First-principles data

- Hf6O (P-31m), neutral H interstitial, 28-atom cell, Hf-rich: MACE-MPA-0 (machine-learned potential) E_form -0.44 eV
- Ga₄BAs₅ (I-4), neutral gallium antisite on the boron site (GaB), 40-atom cell, from the pure elements: mBEEF (remark: doubtful: it includes the strain energy of another functional's geometry) E_form -0.75 eV
- Mg3Cd3S2Se4 (Cm), neutral Se vacancy (site 4 of 4), 36-atom cell, from the pure elements: MACE-MPA-0 (machine-learned potential) E_form 3.67 eV
- Sc₂IrAg (Fm-3m), neutral scandium vacancy defect (VSc), 32-atom cell, from the pure elements: r2SCAN (remark: doubtful) E_form 2.90 eV
- YMnGe (Pnma), neutral Y vacancy, 24-atom cell, from the pure elements: HSE06 (remark: doubtful: it includes the strain energy of another functional's geometry) E_form 2.80 eV
- Pt₃TeSSe₄ (P3m1), neutral sulfur vacancy defect (VS), 36-atom cell, from the pure elements: r2SCAN+D3(BJ) E_form 1.58 eV
- Fe6Al2B (P-62m), neutral B-on-Al antisite, 27-atom cell, from the pure elements: PBEsol E_form 0.52 eV
- Mg₂Y₃CrS₈ (R-3m), neutral hydrogen at an interstitial site (Hᵢ), 28-atom cell, from the pure elements: HSE06 (remark: doubtful: it includes the strain energy of another functional's geometry) E_form 1.03 eV
- HfNb2TiO8 (Pmm2), neutral Nb vacancy (site 2 of 2), 24-atom cell, from the pure elements: r2SCAN E_form 5.17 eV
- Ge3SiC4 (Pm), neutral C vacancy (site 1 of 4), 32-atom cell, from the pure elements: r2SCAN E_form -0.93 eV
- PdNi₂Sn₄ (R-3m), neutral tin interstitial (Snᵢ), 28-atom cell, from the pure elements: PBEsol (remark: doubtful) E_form 1.34 eV
- Sr₈ZnBi₅ (I-4), neutral hydrogen at an interstitial site (Hᵢ), 28-atom cell, from the pure elements: PBEsol E_form -0.59 eV
- Ta2Mo3 (R-3m), neutral Mo vacancy (next to 4 Mo and 4 Ta), 35-atom cell, Ta-rich: PBEsol E_form 3.90 eV
- Ba2CaAu (P4/mmm), neutral Au vacancy, 32-atom cell, from the pure elements: r2SCAN+SOC (remark: doubtful: it includes the strain energy of another functional's geometry) E_form 1.67 eV
- Mg₃Cd₃S₅Te (Cm), neutral magnesium vacancy defect (VMg) (next to 4 S), 36-atom cell, from the pure elements: r2SCAN+rVV10 E_form 5.95 eV
- Ga2Al5As7 (Imm2), neutral O interstitial, 28-atom cell, from the pure elements: HSE06 (remark: doubtful: it includes the strain energy of another functional's geometry) E_form -1.54 eV
- In4Ga4PSb7 (Pm), neutral P-on-Sb antisite (site 4 of 7), 32-atom cell, from the pure elements: MS1 (remark: doubtful: it includes the strain energy of another functional's geometry) E_form -0.10 eV
- HfTiO4 (P21), neutral O vacancy (site 4 of 4), 24-atom cell, from the pure elements: SevenNet-l3i5 (machine-learned potential) E_form 5.29 eV
- SrPtNiGa₂ (P4/nmm), neutral gallium vacancy defect (VGa) (4-fold site), 30-atom cell, from the pure elements: r2SCAN E_form 1.64 eV
- CaAu₆Si₂ (P4/mmm), neutral silicon vacancy defect (VSi), 36-atom cell, from the pure elements: PBEsol E_form 1.46 eV
- Sc₄InC₂S (P-6m2), neutral nitrogen at an interstitial site (Nᵢ), 32-atom cell, from the pure elements: PET-MAD-S 1.6 (machine-learned potential) E_form -0.55 eV
- MgHg₃Zn₂S₆ (Cm), neutral mercury antisite on the zinc site (HgZn) (site 2 of 2), 36-atom cell, from the pure elements: r2SCAN E_form 1.49 eV
- ordered Zr₀.₅Ti₀.₅NbN₂ (P3m1), neutral titanium vacancy defect (VTi), 32-atom cell, from the pure elements: PBEsol E_form 4.17 eV
- CdHg₃Zn₃Te₇ (R3m), neutral tellurium vacancy defect (VTe) (site 2 of 7), 42-atom cell, from the pure elements: SevenNet-0+D3(BJ) (machine-learned potential) E_form 1.26 eV